TiSnSSe3 in Cm, +2% biaxial strain in the (100) plane; rev-vdW-DF2; volume: 23.9 Å³ per atom
Pt-Al-Ga compound PtAl4Ga in P4/mmm, no. 123; HSE06; volume: 17.7 Å³ per atom
lead cadmium sulfide (Pb3Cd2S5) in R-3m, no. 166; HSE06; formation energy: -0.56 eV per atom
In5N4P in R3m, +1% uniaxial strain along [11-20]; r²SCAN; density of states within about 0.2 eV of the Fermi level: 0.064 states/eV per atom; energy relative to the unstrained cell: 0.557 meV/atom; uniaxial stress, positive in tension: 1.141 GPa
W-Pd-Ni compound WPdNi6 in P4/mmm, no. 123; HSE06; density of states within about 0.2 eV of the Fermi level: 0.317 states/eV per atom
Ag-Cu compound AgCu5 in P-62m, no. 189; BLYP; formation energy: 0.07 eV per atom
sodium lanthanum cobalt oxide (NaLaCo4O8) in F-43m, no. 216; r²SCAN; volume: 10.8 Å³ per atom
AlB2-type NbB2 in P6/mmm; LDA; volume: 8.9 Å³ per atom
lanthanum monosilicate in C2/c, no. 15; r²SCAN; shortest distance from Si to its first shell of neighbours: 1.625 Å; longest distance from Si to its first shell of neighbours: 1.651 Å
Ru-Co compound Ru7Co in Fm-3m, no. 225, (001) biaxial strain, ε = +1.6%; HSE12; volume: 13.1 Å³ per atom
Pd-Sn compound Pd8Sn3 in C2/m, no. 12, +3% uniaxial deformation along [100]; r²SCAN; lattice constant a: 8.872 Å; lattice constant b: 3.963 Å; lattice constant c: 10.67 Å; density: 11.18 g/cm³; mean distance to the nearest neighbour: 2.748 Å; shortest distance from Pd to its first shell of neighbours: 2.720 Å
Zr3TiC2Sn2 in P3m1, +1.2% uniaxial strain along [11-20]; r²SCAN; density of states within about 0.2 eV of the Fermi level: 0.411 states/eV per atom; energy relative to the unstrained cell: 1.427 meV/atom; uniaxial stress, positive in tension: 2.313 GPa
Bi6GeSe2Te3 in C2/m, no. 12; PBEsol; formation energy: -0.09 eV per atom
ordered LiSrAs0.75P0.25 in Pm, no. 6, at 1 GPa; HSE06; volume: 22.2 Å³ per atom
Mg-Rh-In compound MgRh4In3 in Cmmm, no. 65, using the MgRh4Al3 cell parameters; r²SCAN; calculated band gap: 0.00 eV
Ta5Cr2 in R-3m, -0.75% biaxial strain in the (0001) plane; PBEsol; density of states within about 0.2 eV of the Fermi level: 1.113 states/eV per atom; energy relative to the unstrained cell: 1.977 meV/atom; mean in-plane stress, positive in tension: -2.286 GPa